DFT results

## GeNbSbO6 [P3, #143]
hybrid DFT (HSE06) results
calculated E_gap: 3.03 eV

## Bi4Sb2Te3 [P-3m1, #164]
r²SCAN+D4 results
remark: without spin-orbit coupling
calculated E_gap: 0.48 eV

## Hg3TeO6 [Ia-3d, #230]
hybrid DFT (HSE06) results
calculated E_gap: 2.14 eV

## Cu2Hg3Ga2S2Cl6 [P-1, #2]
HSEsol results
calculated E_gap: 2.56 eV

## CsRbZnPb [Pnma, #62]
hybrid DFT (HSE06) results
calculated E_gap: 0.55 eV

## ordered MgSe0.5S0.5 [P-4m2, #115]
HSEsol results
calculated E_gap: 3.74 eV

## Cs2Cu2W3O12 [P212121]
r²SCAN+U results
calculated E_gap: 2.61 eV

## Rb2PbCdBr4Cl2 [P21/c, #14]
hybrid DFT (HSE06) results
calculated E_gap: 3.39 eV

## Ta2WRe [P4/mmm, #123]
DFT (r2SCAN) results
calculated E_gap: 0.00 eV

## Hf2SnO6 [P42/mnm, #136]
hybrid DFT (HSE06) results
calculated E_gap: 4.71 eV

## ZrTiNb [P3m1, #156]
DFT (r2SCAN) results
calculated E_gap: 0.00 eV

## ordered CsRb1.5K0.5TaO4 [R3, #146]
PBE0 results
calculated E_gap: 5.65 eV